## B2 rubidium chloride
r2SCAN, of the electrons alone, at long wavelengths results
birefringence: 0.000
refractive index: 1.607
experiment: RbCl (Fm-3m): refractive index 1.494 (at 589 nm)